DFT results

DFT-r2SCAN predicts that ScRhB₄ (space group Cmmm, orthorhombic) has a plasma frequency of 3.86 eV, a rms Fermi velocity of 5.41 ×10⁵ m/s, a resistivity times mean free path of 18.6 ×10⁻¹⁶ Ω m², a lowest plasma frequency of 3.34 eV, a highest plasma frequency of 4.58 eV and a resistivity times mean free path along best axis of 13.9 ×10⁻¹⁶ Ω m².

DFT-r2SCAN gives BaPtPb3 (space group I4mm) a plasma frequency of 4.10 eV, a rms Fermi velocity of 7.25 ×10⁵ m/s, a resistivity times mean free path of 22.2 ×10⁻¹⁶ Ω m², a lowest plasma frequency of 3.34 eV, a highest plasma frequency of 4.43 eV and a resistivity times mean free path along best axis of 19.7 ×10⁻¹⁶ Ω m².

DFT-r2SCAN predicts that Ca6Zn5In (space group Cmmm) has a plasma frequency of 4.78 eV, a rms Fermi velocity of 6.15 ×10⁵ m/s, a resistivity times mean free path of 14.4 ×10⁻¹⁶ Ω m², a lowest plasma frequency of 4.43 eV, a highest plasma frequency of 5.19 eV and a resistivity times mean free path along best axis of 12.2 ×10⁻¹⁶ Ω m².

DFT-r2SCAN predicts that CsCl-type CaTl (space group Pm-3m) has a plasma frequency of 6.80 eV, a rms Fermi velocity of 10.7 ×10⁵ m/s and a resistivity times mean free path of 11.6 ×10⁻¹⁶ Ω m².

DFT-r2SCAN gives Ti₄Ni₃Ga (space group R3̄m, rhombohedral) a plasma frequency of 2.30 eV, a rms Fermi velocity of 1.62 ×10⁵ m/s, a resistivity times mean free path of 17.1 ×10⁻¹⁶ Ω m², a lowest plasma frequency of 1.58 eV, a highest plasma frequency of 2.59 eV and a resistivity times mean free path along best axis of 13.6 ×10⁻¹⁶ Ω m².

DFT-r2SCAN gives ScZrPtZn (space group Pmmm) a plasma frequency of 3.83 eV, a rms Fermi velocity of 4.32 ×10⁵ m/s, a resistivity times mean free path of 15.3 ×10⁻¹⁶ Ω m², a lowest plasma frequency of 3.26 eV, a highest plasma frequency of 4.52 eV and a resistivity times mean free path along best axis of 12.1 ×10⁻¹⁶ Ω m².

DFT-r2SCAN predicts that Hf4GaPN2 (space group P-6m2) has a plasma frequency of 3.35 eV, a rms Fermi velocity of 4.61 ×10⁵ m/s, a resistivity times mean free path of 21.6 ×10⁻¹⁶ Ω m², a lowest plasma frequency of 2.59 eV, a highest plasma frequency of 3.67 eV and a resistivity times mean free path along best axis of 18.0 ×10⁻¹⁶ Ω m².

DFT-r2SCAN gives Hf₃ZrRh₄ (space group R3̄m, rhombohedral) a plasma frequency of 3.75 eV, a rms Fermi velocity of 3.39 ×10⁵ m/s, a resistivity times mean free path of 12.9 ×10⁻¹⁶ Ω m², a lowest plasma frequency of 3.72 eV, a highest plasma frequency of 3.81 eV and a resistivity times mean free path along best axis of 12.7 ×10⁻¹⁶ Ω m².

DFT-r2SCAN predicts that C15 MgZn₂ (space group Fd3̄m, cubic) has a plasma frequency of 6.31 eV, a rms Fermi velocity of 11.6 ×10⁵ m/s and a resistivity times mean free path of 15.2 ×10⁻¹⁶ Ω m².

DFT-r2SCAN predicts that TaV₄Fe₅ (space group P4/mmm, tetragonal) has a plasma frequency of 4.27 eV, a rms Fermi velocity of 3.39 ×10⁵ m/s, a resistivity times mean free path of 9.89 ×10⁻¹⁶ Ω m², a lowest plasma frequency of 3.34 eV, a highest plasma frequency of 4.67 eV and a resistivity times mean free path along best axis of 8.50 ×10⁻¹⁶ Ω m².

r²SCAN+rVV10 predicts that Ta2MoTe6 (space group Cm) has a plasma frequency of 1.47 eV, a rms Fermi velocity of 1.97 ×10⁵ m/s, a resistivity times mean free path of 47.7 ×10⁻¹⁶ Ω m², a lowest plasma frequency of 0.72 eV, a highest plasma frequency of 2.08 eV and a resistivity times mean free path along best axis of 23.6 ×10⁻¹⁶ Ω m².

DFT-r2SCAN gives Rh₆AuGa₅ (space group Cmmm, orthorhombic) a plasma frequency of 4.05 eV, a rms Fermi velocity of 6.18 ×10⁵ m/s, a resistivity times mean free path of 21.7 ×10⁻¹⁶ Ω m², a lowest plasma frequency of 3.88 eV, a highest plasma frequency of 4.21 eV and a resistivity times mean free path along best axis of 20.7 ×10⁻¹⁶ Ω m².

DFT-r2SCAN gives La2RhGe3 (space group P6/mmm) a plasma frequency of 2.67 eV, a rms Fermi velocity of 3.46 ×10⁵ m/s, a resistivity times mean free path of 25.7 ×10⁻¹⁶ Ω m², a lowest plasma frequency of 2.40 eV, a highest plasma frequency of 3.13 eV and a resistivity times mean free path along best axis of 18.5 ×10⁻¹⁶ Ω m².

DFT-r2SCAN predicts that La5PdIn4 (space group P4/mmm) has a plasma frequency of 3.27 eV, a rms Fermi velocity of 4.13 ×10⁵ m/s, a resistivity times mean free path of 21.7 ×10⁻¹⁶ Ω m², a lowest plasma frequency of 2.65 eV, a highest plasma frequency of 3.54 eV and a resistivity times mean free path along best axis of 18.1 ×10⁻¹⁶ Ω m².

DFT-r2SCAN predicts that TiCoPt₂ (space group P4/mmm, tetragonal) has a plasma frequency of 2.92 eV, a rms Fermi velocity of 4.30 ×10⁵ m/s, a resistivity times mean free path of 30.4 ×10⁻¹⁶ Ω m², a lowest plasma frequency of 2.33 eV, a highest plasma frequency of 3.17 eV and a resistivity times mean free path along best axis of 24.9 ×10⁻¹⁶ Ω m².

DFT-r2SCAN predicts that LiPa₈S₁₇ (space group C2/m, monoclinic) has a plasma frequency of 0.41 eV, a rms Fermi velocity of 0.66 ×10⁵ m/s, a resistivity times mean free path of 215 ×10⁻¹⁶ Ω m², a lowest plasma frequency of 0.27 eV, a highest plasma frequency of 0.49 eV and a resistivity times mean free path along best axis of 153 ×10⁻¹⁶ Ω m².